Crystal, Space group, System, Method, Remark, Substitution energy [eV]
rhombohedral In₃Se₄, R3̄m, "titanium at the indium position (Ti_In) (3-fold site), 1-in-12 replacement", r²SCAN, doubtful: it includes the strain energy of another functional's geometry, -1.08